Calculated properties

BEEF-vdW gives the (10-11) surface of hcp Ag (space group P63/mmc) (4.4 Å film) (remark: doubtful: it includes the strain energy of another functional's geometry) a surface energy of 0.75 J/m². In the lab, Ag (Fm-3m) shows a mean surface energy of 1.14 J/m² (crystal-vapor). WC predicts that Al2HfZn (space group P4/mmm) has a D(E) averaged from about 0.4 eV below to about 0.4 eV above EF of 0.259 states/eV per atom. PBEsol+DMFT predicts that GeMoZr (space group Pnma) has a largest long-lived d-shell local moment in the paramagnetic state of 0.048 Bohr magnetons, a largest instantaneous d-shell moment m_inst of 1.738 Bohr magnetons and a quasiparticle mass enhancement of 1.062. DFT (PBEsol) gives a neutral strontium vacancy (VSr) in Bi2PdSn3Sr3 (space group P31m) (27-atom cell, from the pure elements) (remark: doubtful) an E_f of 2.48 eV. DFT (PBEsol) predicts that a (1 0 0) slab of AgCu9 (space group C2/m) (12.1 Å film) has a D(E) averaged from about 0.2 eV below to about 0.2 eV above EF of 0.328 states/eV per atom. SevenNet-l3i5 (machine-learned potential) gives the neutral tin self-interstitial (Sn_i) in CuSbSn (space group P3m1) (27-atom cell, from the pure elements) an E_f of -0.35 eV. DFT (LDA) predicts that S substituting for Te (site 1 of 2) in Be4SeTe3 (space group P-4m2) (1 in 24) (remark: doubtful: it includes the strain energy of another functional's geometry) has a ΔE_sub of -1.31 eV. PBEsol+DMFT predicts that tantalum at the vanadium position (Ta_V) (site 1 of 2) in HfMoO6V2 (space group R3) (1 in 8) has a largest long-lived d-shell local moment in the paramagnetic state of 2.819 Bohr magnetons and a largest instantaneous d-shell moment m_inst of 2.934 Bohr magnetons. r²SCAN+rVV10+SOC gives gold at the copper position (AuCu) in CuFe2Sc5 (space group Fmmm) (1 in 4) (remark: doubtful: it includes the strain energy of another functional's geometry) a ΔE_sub of -1.78 eV. MACE-MPA-0 (machine-learned potential) gives Lu2NbO8Ta (space group P2) a heat of formation of -3.38 eV per atom. DFT (r2SCAN) gives the (101) surface of Pd2AgCu3 (space group P4/mmm) (8.5 Å film) a surface energy of 1.69 J/m². BEEF-vdW gives a (0 0 1) slab of In5Ir2 (space group C2/c) (11.4 Å film) (remark: doubtful: it includes the strain energy of another functional's geometry) a surface energy of 1.04 J/m². DFT (PBEsol) predicts that germanium at the gallium position (GeGa) in CGa6Ta10 (space group P-31m) (1 in 12) has a ΔE_sub of -0.52 eV. hybrid DFT (HSE06) predicts that yttrium at the scandium position (YSc) in GeScSe (space group P4/nmm) (25% Y) has a D(E) averaged from about 0.4 eV below to about 0.4 eV above EF of 0.267 states/eV per atom. DFT (r2SCAN) gives GaMnNi3 (space group C2/c) (remark: doubtful) a modulus of rigidity (Hill average) of 60.27 GPa, an aggregate Young's modulus Y (VRH) of 161.7 GPa, a Poisson's ratio (Hill) of 0.341, an aggregate compressional wave velocity VP of 5.393 km s⁻¹, a polycrystalline transverse sound velocity of 2.647 km s⁻¹ and a Debye temperature from elastic constants of 390.8 K. rev-vdW-DF2 predicts that an ultrathin sheet of Ca2Cl2S (space group R-3m) (1 layer) has a heat of formation of -2.46 eV per atom. DFT (PBEsol) predicts that a (1 1 0) slab of Ca3Ge4Zn2 (space group C2/m) (11.7 Å film) has a D(E) averaged from about 0.2 eV below to about 0.2 eV above EF of 0.304 states/eV per atom. r²SCAN+rVV10 predicts that a neutral sodium vacancy (VNa) (site 2 of 4) in Na4O4Ti (space group P-1) (36-atom cell) has a M_tot per cell of 1 Bohr magnetons and a maximum local spin moment of 0.316 Bohr magnetons. DFT (r2SCAN) predicts that Al2LaSi2 (space group P-3m1) has a D(E) averaged from about 0.4 eV below to about 0.4 eV above EF of 0.327 states/eV per atom. MS-PBEl predicts that iron at the titanium position (FeTi) in cubic Laves phase Cr2Ti (1 in 8) has a D(E) averaged from about 0.4 eV below to about 0.4 eV above EF of 0.736 states/eV per atom, a spin polarization around the Fermi energy of 15.09 %, a M_tot per cell of 3.508 Bohr magnetons and a maximum local spin moment of 2.806 Bohr magnetons. HSE03 predicts that tellurium at the arsenic position (TeAs) (4-fold site) in AgAs3Ca2Cu4 (space group C222) (1 in 9) has a D(E) averaged from about 0.4 eV below to about 0.4 eV above EF of 0.241 states/eV per atom. DFT (LDA) predicts that Cl6HgInTl (space group P312) (remark: doubtful: it relaxed to a cell whose proportions differ from the given one's by over 8%) has an atomic volume of 27.6 Å^3/atom. TASK predicts that a (10-10) film of Y3NiIn5 (about 13 Å thick (on the ordered crystal's own axes), with Tl for the outermost In) has a D(E) averaged from about 0.2 eV below to about 0.2 eV above EF of 0.393 states/eV per atom. r²SCAN+D4 predicts that Bi2Cl2SSe (space group Pmc21) has a direction-averaged hole mass mh (harmonic mean) of 1.586 m₀. DFT (r2SCAN) gives bismuth at the lead position (BiPb) in CdPbRb2 (space group Cmcm) (1 in 8) (remark: doubtful) a ΔE_sub of -0.48 eV. DFT (PBEsol) predicts that InN2Y (space group Pmmm) has an incompressibility of 172 GPa. SevenNet-l3i5+D3(BJ) (machine-learned potential) gives a (1 0 0) slab of O6TiZr2 (space group P42/mnm) (9.5 Å film) a surface energy of 1.26 J/m². DFT (PBEsol) gives Cr substituting for Mo (site 2 of 2) in Cu3Mo2O9 (space group P-1) (1 in 4) (remark: doubtful: the moment doesn't fit the electron count, so bands are partly filled on this k-mesh) a D(E) averaged from about 0.4 eV below to about 0.4 eV above EF of 0.237 states/eV per atom, a spin polarization around the Fermi energy of 13.90 %, a M_tot per cell of 3.838 Bohr magnetons and a maximum local spin moment of 0.526 Bohr magnetons. DFT (r2SCAN) predicts that bromine at the tellurium position (BrTe) (site 5 of 5) in Se2Te5Zn7 (space group Cm) (1 in 15) has an a-axis lattice constant of 7.367 Å, a b of 4.241 Å, a lattice constant c of 24.37 Å, a mean distance between the dopant and its 4 nearest neighbours of 2.730 Å and a relative change in volume per atom of 0.642 %. hybrid DFT (HSE06) predicts that selenium at the arsenic position (SeAs) in chalcopyrite-ordered AsGa2Sb (1 in 8) (remark: doubtful: it includes the strain energy of another functional's geometry) has a ΔE_sub of 0.67 eV. mBEEF gives silicon at the phosphorus position (SiP) (site 1 of 3) in In8P3Sb5 (space group P4mm) (1 in 6) a D(E) averaged from about 0.4 eV below to about 0.4 eV above EF of 0.392 states/eV per atom. hybrid DFT (HSE06) gives phosphorus at the oxygen position (PO) in Cl2Cu3H6MgO6 (space group P-3m1) (1 in 18) an a-axis lattice constant of 6.364 Å, a lattice constant c of 5.919 Å, a d_avg (doped site to nearest atom) of 1.405 Å and a relative change in volume per atom of 3.193 %.